Computed values

Compound, Symmetry, System, Functional, Remark, Result
AlH3Cl(ads) on NiAl(100) with Al termination, -, -, optB88-vdW//rev-vdW-DF2, the same calculation in rev-vdW-DF2 missed its lab check, formation energy E_f with respect to solid aluminum and gaseous HCl and H2 -3.59 eV
third intermediate in the aqueous cleavage of the Si-O bond of Si-OH at a bridgehead of the cage Si(OSiH2O)3SiH (a cluster model of SiO2) by water, -, "3 further explicit waters, in pure water, associative path; at this point: adduct", B3LYP-D4/C-PCM, -, distance between the central Si and the leaving O 1.925 Å
RuSi, Pm-3m, "La migration by the vacancy mechanism, on Ru's site, paired with a vacancy of Ru, rich limits set by the pure elements or spontaneous vacancies, ignoring other compounds", optB86b-vdW on r2SCAN geometries, the same calculation in r2SCAN missed its lab check; an upper bound; diffusion in real samples may be far faster, diffusion activation energy at the equilibrium vacancy concentration under Ru-rich conditions 3.48 eV; diffusion activation energy at the equilibrium vacancy concentration under Si-rich conditions 2.88 eV
gaseous SnH3(vinyl), -, name: trihydrido(vinyl)tin, binary-encounter-Bethe (BEB) theory on Hartree-Fock orbitals with an ωB97M-V threshold, this method missed its lab check, peak electron-impact TICS 9.86 Å²